Calculated properties

TaO(AsO4) [P212121] | TASK | theoretical band gap 4.80 eV
RbAg2Au3(131) surface [Cmmm, orthorhombic] | r²SCAN | WF 3.50 eV
InAlSb2 [I-42d, tetragonal], temperature: 300, bands: hse06, carriers: electrons, doping: 19 | perturbation theory (r²SCAN) | electronic dielectric constant supplied to AMSET 12.0
Ba3Sr2Co2N4 [P21/c, monoclinic] | r²SCAN | average volume per atom 23.2 Å^3/atom
InAl4N5 [Cmc21, orthorhombic] | r²SCAN+rVV10 | r2SCAN full-QHA average linear CTE at room temperature 3.2 ppm/K | fraction of the positive contribution to thermal expansion canceled by modes with negative Grüneisen parameters at room temperature (dispersion-corrected r2SCAN) 1 % | strength of the thermoelastic relaxation at room temperature calculated with r²SCAN including dispersion interactions 2.20 parts per thousand
Sr2Pb2CePrCu3O10 [Cm, monoclinic] | r²SCAN+U | B0 110 GPa
MnV5Cl12 [P-3m1] | Boltzmann equation in r²SCAN+U+rVV10 (remark: without scattering by spins) | r2SCAN+U BTE phonon thermal conductivity κph in the direction of poorest heat conduction at room temperature 3.92 W/m-K | ratio of κph along the most conductive direction to that along the least conductive (300 K, Boltzmann equation, r²SCAN+U) 1.29 | isotropic average of κph (300 K, r²SCAN+U including dispersion interactions) 4.7 W/m-K
Ba8Au4AsP3 [Pm-3m] | r²SCAN+rVV10 | average volume per atom 30.2 Å^3/atom
zinc blende GeSi, temperature: 300 | Boltzmann equation in PBEsol | PBEsol-BTE ⟨κ_lat⟩ at room temperature 113.89 W/m-K | lattice thermal conductivity along the least conductive direction at room temperature (BTE, PBEsol) 113.89 W/m-K | max/min anisotropy ratio of κ_lat at room temperature from Boltzmann transport calculations using the PBEsol functional 1.00 | average fractional linewidth Γ/ω at room temperature from the phonon BTE with PBEsol force constants 0.18 % | ratio of off-diagonal to total phonon thermal conductivity at room temperature in a PBEsol BTE calculation 0.24 %
CaZn2Ti2Ta2O12 [P-1, triclinic] | HSE06 | theoretical minimum vertical gap between the valence and conduction bands 5.02 eV | theoretical density 5.86 g/cm³
In2HfO5 [Pnma, orthorhombic] | HSE06 | theoretical minimum vertical gap between the valence and conduction bands 3.19 eV | theoretical density 7.93 g/cm³ | energy above the convex hull of competing phases 117 meV per atom
BiS2 [C2/m] | Boltzmann equation in r²SCAN+rVV10 | relative coherence contribution to the lattice thermal conductivity at room temperature (BTE, r2SCAN) 12.00 % | anisotropy factor κ_lat(max)/κ_lat(min) at room temperature from the BTE with the r2SCAN meta-GGA 3.52 | minimum over directions of the lattice thermal conductivity κl at room temperature from r2SCAN Boltzmann transport 0.70 W/m-K | mean relative phonon linewidth at room temperature (BTE, r2SCAN) 4.20 % | orientation-averaged phonon thermal conductivity at room temperature from r²SCAN Boltzmann transport calculations 1.60 W/m-K
TiAuAl [I4mm] | r²SCAN | B0 141 GPa
potassium metal (K) [P63/mmc, hexagonal] | r²SCAN | theoretical band gap 0.00 eV; vs observed: K (phase not stated): band gap = 0 eV (a metal, no gap)
Li6Os8Rh7 [P-3m1, trigonal] | PBEsol | average volume per atom 13.6 Å^3/atom
Ca3Sc4Bi4 [Immm] | r²SCAN | B0 49 GPa
BiVO4 [P21/c] | r²SCAN+U | formation enthalpy -2.03 eV/atom
GeV3O9 [Cc] | r²SCAN+U | theoretical density 3.24 g/cm³ | energy above the convex hull of competing phases 56 meV per atom
double perovskite Ba2NiMoO6 [Fm-3m] | r²SCAN+U | theoretical minimum vertical gap between the valence and conduction bands 2.83 eV
Ga4SnSb3 [I-42m, tetragonal] | r²SCAN | modulus of rigidity 22 GPa | Young's modulus E 57 GPa
ScGaO3(0001) surface [R-3, rhombohedral] | r²SCAN | surface formation energy 1.19 J m-2
BiAsO3 [P21/c, monoclinic] | an optimally tuned hybrid with spin-orbit coupling | theoretical band gap 3.66 eV
ZrNb2SbTe6(112) surface [I4/mmm, tetragonal] | r²SCAN+rVV10 | surface formation energy 0.82 J m-2
In2PbSnBi2(0001) surface [P-6m2, hexagonal] | r²SCAN | surface formation energy 0.35 J m-2